Simulation summary

- PtCu4 (Immm): EAM (force field) (remark: doubtful: it relaxed to a cell whose proportions differ from the given one's by over 8%) wavenumber of the lowest-lying optical phonon at the Brillouin zone centre (negative if imaginary) 65.27 cm-1
- Mn3Fe3Ga2C2 (P-4m2): MACE-MPA-0 (machine-learned potential) wavenumber of the lowest-lying optical phonon at the Brillouin zone centre (negative if imaginary) 98.23 cm-1
- wurtzite CuI (P63mc): PBEsol+U wavenumber of the lowest-lying optical phonon at the Brillouin zone centre (negative if imaginary) 36.01 cm-1, average high-frequency dielectric constant 5.778, static refractive index n(0) averaged over directions 2.404; vs measured: CuI (F-43m): electronic permittivity = 5.5 (optical dielectric constant); CuI (marshite, F-43m): refractive index = 2.346 (at 589 nm, natural crystal)
- Sb2Te3, 2D sheet, ε_biax = +1% in plane: PET-OMAD-S+D3(BJ) (machine-learned potential) wavenumber of the lowest-lying optical phonon at the Brillouin zone centre (negative if imaginary) 47.56 cm-1
- alpha-Li3N: DFT (LDA) wavenumber of the lowest-lying optical phonon at the Brillouin zone centre (negative if imaginary) -75.06 cm-1, average high-frequency dielectric constant 5.774, static refractive index n(0) averaged over directions 2.403; vs measured: refractive index = 2.12 (at 589 nm, only one index listed)
- rock-salt CsCl, -1% [110] uniaxial strain: DFT-PBEsol wavenumber of the lowest-lying optical phonon at the Brillouin zone centre (negative if imaginary) 96.98 cm-1, average high-frequency dielectric constant 2.509; vs measured: unstrained CsCl (Pm-3m): electronic permittivity = 2.6 (square of refractive index)
- Mg2GeSiN4 (Pc), at 10 GPa: DFT-r2SCAN wavenumber of the lowest-lying optical phonon at the Brillouin zone centre (negative if imaginary) 175.5 cm-1, average high-frequency dielectric constant 4.262, static refractive index n(0) averaged over directions 2.064
- VOs2Al (Fm-3m): DFT (LDA) wavenumber of the lowest-lying optical phonon at the Brillouin zone centre (negative if imaginary) 197.8 cm-1
- SnSb2Te4, sheet, +1.2% biaxial strain in its plane: PET-OMAD-S (machine-learned potential) wavenumber of the lowest-lying optical phonon at the Brillouin zone centre (negative if imaginary) 30.56 cm-1
- Pt3CuAl4 (R3): EAM (force field) wavenumber of the lowest-lying optical phonon at the Brillouin zone centre (negative if imaginary) 50.13 cm-1
- ScBiAl2O6 (R3): MACE-MPA-0 (machine-learned potential) wavenumber of the lowest-lying optical phonon at the Brillouin zone centre (negative if imaginary) 142.4 cm-1
- Al3PAsSb (P3m1): DFT (LDA) wavenumber of the lowest-lying optical phonon at the Brillouin zone centre (negative if imaginary) 55.62 cm-1
- RuAl2 (Fddd): AM05 wavenumber of the lowest-lying optical phonon at the Brillouin zone centre (negative if imaginary) 134.7 cm-1
- Ni2FeSi (Fm-3m), in the Ru2FeSi lattice: MACE-MPA-0 (machine-learned potential) wavenumber of the lowest-lying optical phonon at the Brillouin zone centre (negative if imaginary) 106.6 cm-1
- GaAl2 (P-3m1), -2.4% (0001) biaxial strain: DFT-PBEsol (remark: doubtful: the k-mesh, or the interpolation on it, may be too coarse) wavenumber of the lowest-lying optical phonon at the Brillouin zone centre (negative if imaginary) 60.33 cm-1
- AlHf2TaO8 (I-4): MACE-MPA-0 (machine-learned potential) wavenumber of the lowest-lying optical phonon at the Brillouin zone centre (negative if imaginary) 59.98 cm-1
- D03 Cu3Al (Fm-3m): EAM (force field) wavenumber of the lowest-lying optical phonon at the Brillouin zone centre (negative if imaginary) 160.9 cm-1
- wurtzite GaP (P63mc), +1% biaxial strain in the (10-10) plane: DFT-PBEsol wavenumber of the lowest-lying optical phonon at the Brillouin zone centre (negative if imaginary) 75.23 cm-1
- LiCo2O4 (Imma): PET-OMat-S (machine-learned potential) (remark: not the ground state) wavenumber of the lowest-lying optical phonon at the Brillouin zone centre (negative if imaginary) 148.7 cm-1
- GeZnO2 (P3m1): SevenNet-l3i5 (machine-learned potential) (remark: doubtful: it relaxed to a cell whose proportions differ from the given one's by over 8%) wavenumber of the lowest-lying optical phonon at the Brillouin zone centre (negative if imaginary) 56.58 cm-1
- tetragonal PbTiO3 (P4mm), +1.5% uniaxial strain along [100]: PET-OMAD-S (machine-learned potential) wavenumber of the lowest-lying optical phonon at the Brillouin zone centre (negative if imaginary) 75.94 cm-1
- Ge2Sn (P-3m1): DFT-r2SCAN wavenumber of the lowest-lying optical phonon at the Brillouin zone centre (negative if imaginary) 45.62 cm-1
- Pb2GeSi (R3m): MACE-MPA-0 (machine-learned potential) wavenumber of the lowest-lying optical phonon at the Brillouin zone centre (negative if imaginary) 21.55 cm-1
- BiInSe3, 2D sheet, ε_biax = +0.75% in plane: MACE-MPA-0 (machine-learned potential) wavenumber of the lowest-lying optical phonon at the Brillouin zone centre (negative if imaginary) 15.50 cm-1